crystal  space group  method  bulk modulus B0 [GPa]
Sr2TiAlO6  Fm-3m  DFT-PBEsol  173
Cu₃S₃SeV  #160  PET-MAD-S 1.6 (machine-learned potential)  45
AsS₂Sc₃Se₄  #8  rVV10  40
Al₅Cu₄Ru  #123  DFT-PBEsol  145
TaNb2Co6Cu3  Immm  PET-OMat-S (machine-learned potential)  204
zincblende tin carbide  #216  DFT-r2SCAN  137
CuGaHg₂Se₄  #121  DFT-PBEsol  60
ordered Cs₀.₅Rb₀.₅MgAs  #99  PET-MAD-S 1.6 (machine-learned potential)  22